Calculated properties

DFT (r2SCAN) run on monoclinic VCaSiO5 (Cc, monoclinic) finished: computed bandgap energy = 0.62 eV
DFT (r2SCAN) run on LiSn2Te3 (P3112) finished: cell volume per atom = 29.4 Å³/atom
DFT (PBE) run on monoclinic Lu5La3O12 (Pm, monoclinic) finished: density = 8.46 g/cm³, energy relative to competing phases = 47 meV atom⁻¹, cohesive energy of the solid = 6.99 eV/atom
G₀W₀@r2SCAN run on cubic perovskite potassium magnesium trifluoride, start: r²SCAN finished: lowest direct r2SCAN+G0W0 bandgap = 12.75 eV, G₀W₀/r²SCAN gap difference Eg(direct) − Eg(fundamental) = 0.33 eV
DFT (r2SCAN) run on tetragonal AlCuNbH (P4/nmm, tetragonal) finished: incompressibility = 160 GPa
DFT (r2SCAN) run on monoclinic CuLiF4 (P21/c, monoclinic) finished: largest local moment = 1.16 μ_B, magnetization = 0.00 T, energetic preference for ferromagnetism over the lowest-lying alternative ordering = -103 meV per magnetic atom
r2SCAN+rVV10 run on YMn4Pt2Ge2 (I4/mmm) finished: cell volume per atom = 16.6 Å³/atom
r2SCAN+rVV10 run on orthorhombic BiLa3O4Cl4 (Amm2, orthorhombic) finished: cell volume per atom = 19.2 Å³/atom